compound	space group	system	observed	theory	result
potassium telluride	#225	biaxial ε∥ = -1%, (001) plane	unstrained K2Te (fluorite, Fm-3m): density 2.51 g/cm³ (X-ray)	GGA-PBEsol	density 2.624 g/cm³; mean distance to the nearest neighbour 3.484 Å; shortest distance from Te to its first shell of neighbours 3.484 Å; longest distance from Te to its first shell of neighbours 3.484 Å; strain normal to the (001) plane 0.801 %
sodium	#194	-	density 1.009 g/cm³ (hcp, 5 K, X-ray), a = 3.77, c = 6.15 Å (hcp)	GGA-PBEsol	density 1.049 g/cm³; mean distance to the nearest neighbour 3.685 Å; lattice constant a 3.685 Å; lattice constant c 6.192 Å; mean distance from the Na site to its 12 nearest neighbours 3.720 Å
As2CCa	#166	-	-	GGA-PBEsol	density 2.859 g/cm³; mean distance to the nearest neighbour 2.079 Å; lattice constant a 4.767 Å; lattice constant c 17.88 Å; mean distance from the As site to its first shell of neighbours 1.770 Å
B2 TiRu	Pm-3m	-	a = 3.067 Å (B2)	GGA-PBEsol	density 8.749 g/cm³; mean distance to the nearest neighbour 2.638 Å; lattice constant a 3.046 Å; mean distance from the Ti site to its 8 nearest neighbours 2.638 Å
MgGeO2	R-3m	-	-	GGA-PBEsol	density 4.755 g/cm³; mean distance to the nearest neighbour 2.191 Å; lattice constant a 3.121 Å; lattice constant c 16.01 Å; mean distance from the Ge site to its 6 nearest neighbours 2.361 Å
BGaP2	#115	-	-	GGA-PBEsol	density 3.824 g/cm³; mean distance to the nearest neighbour 2.103 Å; lattice constant a 3.472 Å; lattice constant c 5.131 Å; mean distance from the B site to its 4 nearest neighbours 2.041 Å
Sb2Sn2Sr	#164	-	-	GGA-PBEsol	density 5.825 g/cm³; mean distance to the nearest neighbour 3.056 Å; lattice constant a 5.318 Å; lattice constant c 6.617 Å; mean distance from the Sn site to its 4 nearest neighbours 3.058 Å
TiPt2Al	P4mm	-	-	GGA-PBEsol	density 12.51 g/cm³; mean distance to the nearest neighbour 2.579 Å; lattice constant a 3.393 Å; lattice constant c 5.363 Å; mean distance from the Pt site to its first shell of neighbours 2.829 Å
Ga2Se3	R-3c	-	-	GGA-PBEsol	density 5.870 g/cm³; mean distance to the nearest neighbour 2.527 Å; lattice constant a 6.486 Å; lattice constant c 17.53 Å; mean distance from the Se site to its 4 nearest neighbours 2.599 Å
AlBSb2	#160	-	-	GGA-PBEsol	density 4.981 g/cm³; mean distance to the nearest neighbour 2.386 Å; lattice constant a 4.001 Å; lattice constant c 20.30 Å; mean distance from the B site to its 4 nearest neighbours 2.379 Å
MoN3Ta2	#189	-	-	GGA-PBEsol	density 12.55 g/cm³; mean distance to the nearest neighbour 2.051 Å; lattice constant a 5.146 Å; lattice constant c 2.883 Å; mean distance from the Mo site to its 3 nearest neighbours 2.004 Å
Al2CuRh	#123	-	-	GGA-PBEsol	density 7.022 g/cm³; mean distance to the nearest neighbour 2.566 Å; lattice constant a 2.961 Å; lattice constant c 5.945 Å; mean distance from the Rh site to its 8 nearest neighbours 2.571 Å
AuIn2	Fm-3m	-1% uniaxial strain along [001]	unstrained AuIn2 (Fm-3m): density 10.3 g/cm³	GGA-PBEsol	density 10.13 g/cm³; mean distance to the nearest neighbour 2.832 Å; shortest distance from Au to its first shell of neighbours 2.832 Å; longest distance from Au to its first shell of neighbours 2.832 Å; mean transverse strain 0.424 %
GaInP3Sb	#156	-	-	r²SCAN	density 4.470 g/cm³; mean distance to the nearest neighbour 2.498 Å; lattice constant a 4.369 Å; lattice constant c 8.970 Å; mean distance from the Sb site to its 4 nearest neighbours 2.533 Å
Cd4Te3Se	Cm	-	-	GGA-PBEsol	density 5.789 g/cm³; mean distance to the nearest neighbour 2.728 Å; lattice constant a 16.73 Å; lattice constant b 4.522 Å; lattice constant c 7.812 Å; β of the conventional cell 117.8 °
niobium phosphide	#187	-	NbP (β, I41md): density 6.48 g/cm³	GGA-PBEsol	density 6.609 g/cm³; mean distance to the nearest neighbour 2.523 Å; lattice constant a 3.290 Å; lattice constant c 3.320 Å; mean distance from the Nb site to its 6 nearest neighbours 2.523 Å